DFT results

Compound	System	Method	Remark	Enthalpy of sublimation at 298 K [kJ/mol]
solid Pd(C8H8F6NO2)2 (C8H8F6NO2 has SMILES COCCN=C(C=C([O-])C(F)(F)F)C(F)(F)F)	type: molecular crystal, space group: P-1, Z (primitive): 2, model: ordered (actual crystal disordered)	rev-vdW-DF2	this method missed its lab check on differences between like compounds; this functional's sublimation energies depend on the pseudopotentials	134.5